{"formula": "monoclinic hafnium oxide", "case": "Li substituting for Hf, charge -2, spin 1/2, about C1 symmetry, nucleus: Hf with 7 O at 2.03 to 2.22 Å, 2.14 Å from the atom with the most spin", "xc": "PBEsol on HSE06 geometries", "remark": "this charge is never the stable one; the isotropic part lacks core polarization", "isotropic ¹⁷⁷Hf hyperfine coupling a [MHz]": -17.5, "axial ¹⁷⁷Hf hyperfine coupling b (A∥ = a + 2b) [MHz]": -0.57}
{"formula": "a-InGaZnO (In:Ga:Zn = 1:3:6)", "case": "In atom (neighbours O at 2.08, 2.12, 2.14, 2.14 and 2.20 Å; nearest metal Zn at 3.24 Å; 4.13 Å from the defect) at interstitial H (charge 0; as H on metal; nearest metals Zn at 1.7 Å, Zn at 1.7 Å, Ga at 2.5 Å, Zn at 2.9 Å and In at 3.4 Å)", "xc": "HSE06 on r²SCAN geometries", "remark": "a learned potential made the glass; the structure isn't a minimum in HSE06; this method's Ga and In couplings were 30 to 70% too small in two measured radicals; the isotropic part lacks core polarization; this form is never the stable one in HSE06", "isotropic ¹¹⁵In hyperfine coupling [MHz]": -18.3, "principal ¹¹⁵In hyperfine value (smallest in size) [MHz]": -15.4, "principal ¹¹⁵In hyperfine value (middle in size) [MHz]": -19.6, "principal ¹¹⁵In hyperfine value (largest in size) [MHz]": -20.0}
{"formula": "InP (space group F-43m) doped with 6.1×10²⁰ cm⁻³ Cd occupying 3.12% of the In sublattice", "case": "periodic array of neutral dopants, at the undoped r2SCAN+rVV10 lattice, no spin-orbit coupling", "xc": "HSE06 on r²SCAN geometries", "remark": "this method missed its lab check", "computed change in the band gap on doping (between the host-like band edges) [eV]": -0.035}
{"formula": "gas-phase reaction HfCl4(SMe2) → HfCl4 + Me2S", "xc": "PBE0-D3(BJ)", "Hf-S distance to the leaving ligand in the reactant [Å]": 2.782, "total Wiberg-Mayer bond order to the leaving ligand": 0.37, "relaxed force constant of the bond that breaks [N/m]": 59, "Bader charge on the leaving ligand in the reactant [e]": 0.10, "electronic dissociation energy to unrelaxed fragments [kJ/mol]": 112}
{"formula": "sapphire (alumina)", "case": "N in an interstitial position, charge +2, spin 1/2, about C1 symmetry, nucleus: O with 4 Al at 1.87 to 1.93 Å, 2.28 Å from the atom with the most spin", "xc": "r²SCAN on HSE06 geometries", "remark": "a lower, rearranged state exists", "net spin on the atom (in its Voronoi cell) [electrons]": 0.037}
{"formula": "shorted PbZr0.5Ti0.5O3 FeCAP (P4mm phase, (001) orientation) with RuO2-terminated SrRuO3(001) on both sides", "case": "17 cation planes thick, ending in PbO, ordered alloy, cubic perovskite SrRuO3 strained to fit the film, abrupt single-domain model", "xc": "spin-polarized r²SCAN+rVV10 on geometries relaxed without spin", "remark": "the same calculation in HSE06 missed its lab check; sensitive to spin", "electron barrier (interface that the polarization points away from) [eV]": 2.01, "electron barrier (interface that the polarization points toward) [eV]": 0.56, "hole barrier (interface that the polarization points away from) [eV]": 0.82, "hole barrier (interface that the polarization points toward) [eV]": 2.26}
{"formula": "single Bi atom on freestanding 1T-ZrS2 monolayer with two S vacancies at nearest sites on opposite faces", "case": "where it lands", "xc": "r²SCAN+rVV10", "remark": "the spin state depends on the k-mesh", "Hirshfeld moment of Bi [μB]": 0.01, "net spin moment [μB]": 1}
{"formula": "adsorbed CH2CH on Si-terminated NiSi2(111)", "xc": "rev-vdW-DF2", "net Bader charge on the adsorbate [e]": -0.67, "work function change on adsorption (one adsorbate per 1.15 nm²) [eV]": -0.20, "highest harmonic wavenumber of the adsorbate [cm-1]": 3100}
{"formula": "gas-phase dissociation Si(NEt2)(OMe)3 → Si(NEt2)(OMe)2 + OCH3", "xc": "ωB97M-V//ωB97X-D3(BJ)", "remark": "not checked against measurements", "bond dissociation energy at 0 K [eV]": 5.30}
{"formula": "amorphous InGaZnO4 (cooled at 3 K/ps)", "case": "H atom (of a hydroxyl; nearest O at 0.976 and 1.93 Å; its O has In at 2.22 Å (which has 6 O), In at 2.25 Å (6 O), Zn at 2.32 Å (5 O)) at interstitial H (charge +1; as a hydroxyl; nearest metals Zn at 2.3 Å, In at 2.7 Å, In at 2.7 Å, In at 2.8 Å and Zn at 3.0 Å)", "xc": "LAK on r²SCAN geometries", "remark": "such values missed their lab check, which had only other elements; a learned potential made the glass", "quadrupole coupling C_Q of ²H [MHz]": 0.266, "field-gradient asymmetry η": 0.01}
{"formula": "cyclo-CCCH2CHCCHCHCH2_ads at the Rh(211) surface", "xc": "rev-vdW-DF2", "remark": "this method missed its lab check", "formation energy (against CH4(g) and H2(g)) [eV]": 7.31}
{"formula": "*SiI2 → *SiI + *I on t-MoSi2(112) (tetragonal phase, Si-terminated)", "xc": "harmonic transition-state theory on r²SCAN+rVV10//rev-vdW-DF2", "remark": "the same calculation in rev-vdW-DF2 missed its lab check on barriers; a pose with a barely broken bond is lower", "log10 of the forward rate constant in s⁻¹ (200 °C)": 11.6, "log10 of the forward rate constant in s⁻¹ (300 °C)": 11.7, "log10 of the forward rate constant in s⁻¹ (400 °C)": 11.8}
{"formula": "Fe–F bond in gas-phase FeF", "xc": "ωB97M-V//ωB97X-D3(BJ)", "remark": "not checked against measurements; a ground state's spin is unsure", "bond dissociation energy at 0 K [eV]": 4.49}
{"formula": "niobium", "sg": "Im-3m", "case": "Y_Nb at the unstable stacking fault along the 1/2[1-11] slip path on (110)", "xc": "RPBE on r²SCAN geometries", "remark": "not checked against measurements", "segregation energy (on the site nearest the fault plane, negative if bound) [eV]": -0.483}
{"formula": "Si–O bond cleavage in Si(OH)2F-OSi(OH)3 (a cluster model of SiO2) by OH⁻ in aqueous solution", "case": "no further explicit waters, etchant at 1 mol/L, associative path", "xc": "ωB97M-V/SMD//B3LYP-D4", "remark": "this method missed its lab check; with so few waters the separated reactants lie too high, so the etchant seems too reactive", "Gibbs energy of the reactant complex relative to the separated reactants (25 °C) [kJ/mol]": -77.3, "Gibbs energy of the first transition state relative to the separated reactants (Si-O forms and H transfer, 25 °C) [kJ/mol]": -44.1, "Gibbs energy of the intermediate relative to the separated reactants (adduct, 25 °C) [kJ/mol]": -85.4, "Gibbs energy of the second transition state relative to the separated reactants (Si-O breaks, 25 °C) [kJ/mol]": -46.9, "Gibbs energy of the product complex relative to the separated reactants (25 °C) [kJ/mol]": -61.2}
{"formula": "H/Si0.5Ge0.5(100)-(2×1) (1 H per dimer atom) + HF (1.6 nm⁻²)", "case": "recoil ejection of GeH2 from the surface, kick along the outward normal to the group GeH2 as a whole, which has 1 Ge-Ge and 1 Ge-Si bonds to the surface and whose Ge lies 1.34 Å below the highest atom, 1.22 nm² cell at 0 K", "xc": "r²SCAN+rVV10 on r²SCAN geometries", "remark": "not checked against measurements", "frozen-atom removal energy (to take neutral GeH2 far away with every atom frozen) [eV]": 4.54}